Crystal, Space group, Method, Shear modulus of elasticity [GPa], Young modulus [GPa], experiment
Bi4TaV3O16, "P2, no. 3", r2SCAN+U, 31, 84, -
BaSnV2O7, "Pc, no. 7", r2SCAN+rVV10, 20, 51, -
Zn4PtO5, "P4_2/mmc, no. 131", r2SCAN, 36, 101, -
CsKTi4V6O24, "R-3, no. 148", r2SCAN+U, 40, 90, -
Sc3Zr4Tc16Al, "P3m1, no. 156", PBEsol, 47, 131, -
Ca2Sc3N4, R-3m, PBEsol, 35, 94, -
V2RuSi, "Pma2, no. 28", r2SCAN, 134, 341, -
YScPd4SnGe, "P4/mmm, no. 123", r2SCAN, 25, 72, -
orthorhombic CaZrO3, Pnma, r2SCAN, 94, 236, Young's modulus = 180 GPa (ceramic)
Y4CoAl3W4O24, "P1, no. 1", r2SCAN+rVV10, 112, 282, -
Pa3Tc2RhSn3, "C2/m, no. 12", r2SCAN, 37, 98, -
Hf2ZrMoO, P4/mmm, PBEsol, 74, 196, -
Sr4TiTa3O12, Im-3m, r2SCAN, 99, 254, -
Sc3Rh4Al, "P4/mmm, no. 123", r2SCAN, 72, 189, -
Y7ZrW4N16, "Pm, no. 6", r2SCAN, 68, 177, -
P4Se3, "P2_1/m, no. 11", r2SCAN+rVV10, 7, 16, -
ScAlO3, "R3m, no. 160", r2SCAN, 105, 270, "ScAlO3 (perovskite, Pnma): shear modulus = 140 GPa (isotropic aggregate value)"
BaOsIrB2, Cccm, r2SCAN, 52, 133, -
IrSiS, "P2_1/c, no. 14", r2SCAN+rVV10, 119, 294, -
BiScTe3, "Pnma, no. 62", r2SCAN+rVV10, 15, 39, -
RhO2, "I4/m, no. 87", r2SCAN+rVV10, 33, 92, -
In4AsP3, "Amm2, no. 38", r2SCAN+rVV10, 32, 84, -
LiTiPtTl, "F-43m, no. 216", r2SCAN+rVV10, 48, 129, -
BaGaO3, "Cmcm, no. 63", r2SCAN, 57, 145, -
GaHfMo3O8, "P6_3mc, no. 186", r2SCAN+U, 59, 157, -
ZnTiN2, Pna21, r2SCAN, 61, 163, -
LaAgOTe, "P4/nmm, no. 129", r2SCAN, 33, 85, -
Ca2PtO4, "P-62m, no. 189", r2SCAN, 69, 177, -
Pd5B, "P2_1/c, no. 14", r2SCAN, 44, 121, -
pseudolyonsite (Cu3V2O8), -, r2SCAN+U, 46, 117, -
CaHf3S6, "C2/m, no. 12", PBEsol, 37, 89, -
Ca2AgSc2Ge2O8(AsO4), "I4_1/acd, no. 142", r2SCAN, 59, 153, -